| Compound | Space group | Method | Cell volume per atom [Å³/atom] |
|---|---|---|---|
| Ca4Bi4O8I3Br | Cm, No. 8 | MACE-MPA-0+D3(BJ) (machine-learned potential) | 21 |